First-principles data

monoclinic SrMg2Zn2 (space group #12) by PBEsol (remark: without LO-TO splitting) => top zone-centre optical mode 243 cm⁻¹